Calculated properties

HfSeS in P-3m1, superlattice, 4/4 stacking / rev-vdW-DF2 / volume: 23.4 Å³/atom
BaCaMo2O8 in I-4 / PBEsol / volume: 14.6 Å³/atom
Rb2CdF2Cl2 in I4/mmm / BEEF-vdW / volume: 25.9 Å³/atom
GeSc2Te4 in R-3m / LDA / volume: 27.5 Å³/atom